First-principles data

[r²SCAN] Y4GaCSb (Cmcm, #63): gallium electric field gradient (Vzz) = -3.21 ×10²¹ V/m², electric field gradient asymmetry η at the gallium nucleus = 0.02, absolute value of eQV_zz/h at the gallium nucleus = 13.3 MHz, highest pure quadrupole resonance frequency of gallium = 6.63 MHz, carbon electric field gradient (Vzz) = 1.12 ×10²¹ V/m², electric field gradient asymmetry η at the carbon nucleus = 0.13